Calculated properties

ThNF [R-3m], 600 K
functional: r2SCAN meta-GGA
median velocity of phonons carrying heat along the best-conducting direction: 2.0 km s⁻¹
median τ_ph (heat carriers, highest-κ direction): 5.7 ps

Sr6Mn5O15 [R32], 300 K
functional: r2SCAN+U
median velocity of phonons carrying heat along the worst-conducting direction: 2.2 km s⁻¹
median lifetime of heat-carrying phonons along the direction of lowest thermal conductivity: 5.4 ps

Mg2Ga2SeS4 [P-3m1], 300 K
functional: r2SCAN+rVV10
median velocity of phonons carrying heat along the worst-conducting direction: 1.5 km s⁻¹
median lifetime of heat-carrying phonons along the direction of lowest thermal conductivity: 53 ps

MoO2 [R3m], 600 K
functional: r2SCAN+U+rVV10
median velocity of phonons carrying heat along the worst-conducting direction: 1.8 km s⁻¹
median lifetime of heat-carrying phonons along the direction of lowest thermal conductivity: 17 ps

K2Ag2GeS4 [Fddd], 300 K
functional: r2SCAN meta-GGA
median velocity of phonons carrying heat along the best-conducting direction: 1.3 km s⁻¹
median τ_ph (heat carriers, highest-κ direction): 2.6 ps

Na2NiO2 [Cmc2_1], 600 K
functional: r2SCAN+U
median velocity of phonons carrying heat along the best-conducting direction: 3.9 km s⁻¹
median τ_ph (heat carriers, highest-κ direction): 1.2 ps

MgZnSi2O6 [C2/c], 600 K
functional: r2SCAN meta-GGA
median velocity of phonons carrying heat along the best-conducting direction: 2.9 km s⁻¹
median τ_ph (heat carriers, highest-κ direction): 1.8 ps

AlGeS [R-3m], 300 K
functional: r2SCAN+rVV10
median velocity of phonons carrying heat along the worst-conducting direction: 1.7 km s⁻¹
median lifetime of heat-carrying phonons along the direction of lowest thermal conductivity: 160 ps

RbPt(SO4)2 [P-1], 600 K
functional: r2SCAN meta-GGA
median velocity of phonons carrying heat along the best-conducting direction: 1.5 km s⁻¹
median τ_ph (heat carriers, highest-κ direction): 1.2 ps

La2Zr2O5Se2 [I4/mmm], 300 K
functional: r2SCAN meta-GGA
median velocity of phonons carrying heat along the worst-conducting direction: 1.9 km s⁻¹
median lifetime of heat-carrying phonons along the direction of lowest thermal conductivity: 30 ps

Ta2Pt3S8 [Pbam], at 600 K
functional: r2SCAN meta-GGA
median velocity of phonons carrying heat along the best-conducting direction: 2.1 km s⁻¹
median τ_ph (heat carriers, highest-κ direction): 13 ps

CuP4Se4I [Cmce], 300 K
functional: r2SCAN+rVV10
median velocity of phonons carrying heat along the best-conducting direction: 1.1 km s⁻¹
median τ_ph (heat carriers, highest-κ direction): 6.4 ps

RbCr3S3 [P6_3/m], 300 K
functional: r2SCAN meta-GGA
median velocity of phonons carrying heat along the best-conducting direction: 2.0 km s⁻¹
median τ_ph (heat carriers, highest-κ direction): 3.7 ps

BaYAgS3 [Cmcm], 600 K
functional: r2SCAN meta-GGA
median velocity of phonons carrying heat along the best-conducting direction: 2.0 km s⁻¹
median τ_ph (heat carriers, highest-κ direction): 2.5 ps

ZrNBr [R-3m], 300 K
functional: r2SCAN+rVV10
median velocity of phonons carrying heat along the best-conducting direction: 2.5 km s⁻¹
median τ_ph (heat carriers, highest-κ direction): 16 ps

Tl2Cu2NpS4 [C2/m], 300 K
functional: r2SCAN meta-GGA
median velocity of phonons carrying heat along the best-conducting direction: 1.1 km s⁻¹
median τ_ph (heat carriers, highest-κ direction): 3.4 ps

CuS2O7 [P-1], at 300 K
functional: r2SCAN meta-GGA
median velocity of phonons carrying heat along the best-conducting direction: 2.2 km s⁻¹
median τ_ph (heat carriers, highest-κ direction): 4.5 ps

montroydite (HgO), 300 K
functional: r2SCAN+rVV10
median velocity of phonons carrying heat along the best-conducting direction: 2.1 km s⁻¹
median τ_ph (heat carriers, highest-κ direction): 3.9 ps

6H-CdI2 [P-3m1], 300 K
functional: r2SCAN+rVV10
median velocity of phonons carrying heat along the worst-conducting direction: 1.0 km s⁻¹
median lifetime of heat-carrying phonons along the direction of lowest thermal conductivity: 30 ps

CrSbSe3 [Pnma], 300 K
functional: r2SCAN+rVV10
median velocity of phonons carrying heat along the best-conducting direction: 1.4 km s⁻¹
median τ_ph (heat carriers, highest-κ direction): 9.3 ps

AlAsO4 [P3121], at 300 K
functional: r2SCAN meta-GGA
median velocity of phonons carrying heat along the best-conducting direction: 2.4 km s⁻¹
median τ_ph (heat carriers, highest-κ direction): 12 ps

KLuS2 [R-3m], 600 K
functional: r2SCAN meta-GGA
median velocity of phonons carrying heat along the worst-conducting direction: 1.7 km s⁻¹
median lifetime of heat-carrying phonons along the direction of lowest thermal conductivity: 14 ps

BaP3 [C2/m], at 300 K
functional: r2SCAN meta-GGA
median velocity of phonons carrying heat along the best-conducting direction: 2.0 km s⁻¹
median τ_ph (heat carriers, highest-κ direction): 12 ps

KYO2 [R-3m], 600 K
functional: r2SCAN meta-GGA
median velocity of phonons carrying heat along the worst-conducting direction: 2.3 km s⁻¹
median lifetime of heat-carrying phonons along the direction of lowest thermal conductivity: 4.5 ps